Computed values

r²SCAN gives Ti3ON (space group R3m) a formation enthalpy of -1.94 eV/atom.
r²SCAN predicts that CuSc₃SiS₇ (space group P6₃) has a formation enthalpy of -1.52 eV/atom.